First-principles data

Within DFT-PBEsol, HfTaGa [Ima2] is found to have a mean atomic volume of 17.6 Å³ per atom. La3PSe2 [Immm] was studied in DFT-r2SCAN, where its mean atomic volume equals 28.3 Å³ per atom. Within r2SCAN+rVV10, PdNi2InSb [P3m1] is found to have a mean atomic volume of 16.2 Å³ per atom. Within DFT-r2SCAN, Ba2AuCu [R3m] is found to have a mean atomic volume of 38.3 Å³ per atom. VP4 (vanadium tetraphosphide) [C2/c] was studied in DFT-PBEsol, where its mean atomic volume equals 15.4 Å³ per atom. Within DFT-PBEsol, FePt5Zn4 [P4/mmm] is found to have a mean atomic volume of 13.9 Å³ per atom. Y2SiSe [R-3m] was studied in r2SCAN+rVV10, where its mean atomic volume equals 24.6 Å³ per atom. Within DFT-PBEsol, Sr6AlGa3As8 [P1] is found to have a mean atomic volume of 26.4 Å³ per atom. Within DFT-r2SCAN, TaNb2O6 [P42/mnm] is found to have a mean atomic volume of 11.9 Å³ per atom. V4Co4Si3Ge [P-43m] was studied in DFT-PBEsol, where its mean atomic volume equals 13.0 Å³ per atom. V3AlN [Cmcm] was studied in DFT-PBEsol, where its mean atomic volume equals 11.8 Å³ per atom. Ga2Te5 (digallium pentatelluride) [C2/m] was studied in PET-OMAD-S+D3(BJ) (machine-learned potential), where its mean atomic volume equals 28.1 Å³ per atom. Within SevenNet-0 (machine-learned potential), HfZr2CoNi2Al3 [Amm2] (remark: doubtful: it relaxed to a cell whose proportions differ from the given one's by over 8%) is found to have a mean atomic volume of 15.9 Å³ per atom. Within HSE06+D3(BJ), BiInTeS2 [Pm] is found to have a mean atomic volume of 25.7 Å³ per atom. Within DFT-PBEsol, Cs4KAu5 [P4/mmm] is found to have a mean atomic volume of 34.8 Å³ per atom. Within DFT-PBEsol, Mo3W5N8 [C2/m] is found to have a mean atomic volume of 9.9 Å³ per atom.